| Crystal | Space group | Case | Method | Remark | Result |
|---|---|---|---|---|---|
| SnRhSr | P4/nmm, tetragonal | uniaxial [110] strain of +2% | HSE06 | - | calculated E_g 0.00 eV |
| Hf3P4 | R-3m | on the lattice of Th3P4 | PBEsol | - | lowest optical-branch frequency at the BZ center (negative for an imaginary mode) -152.9 cm⁻¹ |
| HgSnCd2S2Te2 | Cm, monoclinic | - | PBEsol | doubtful: the cell and its end members may not have kept one structure | excess enthalpy over a mechanical mixture of Cm CdHgSTe and Cm CdSnSTe 38.47 meV atom⁻¹ |
| AgHSe | Aem2, orthorhombic | ε_biax = +3% in the (100) plane | rVV10 | - | strain energy 2.180 meV atom⁻¹; average in-plane stress (tensile positive) 0.503 GPa |